Computed values

According to PBE, a neutral In self-interstitial in φ-AgIn2 (24-atom simulation cell) has a density of states within about 0.4 eV of the Fermi energy of 0.369 states/eV per atom.
According to r2SCAN+rVV10, Al substituting for Si in Sn3SiGe4 (P3m1) (1 in 4) has a density of states within about 0.4 eV of the Fermi energy of 0.115 states/eV per atom.